Formula & Symmetry & Functional & Density of states at the Fermi level [per eV per atom] \\
\hline
rhombohedral PdPt$_{4}$S$_{8}$ (palladium platinum sulfide) & R$\bar{3}$m & DFT-r2SCAN & 0.13 \\
LaNi12 & I4/mmm & DFT-r2SCAN & 1.13 \\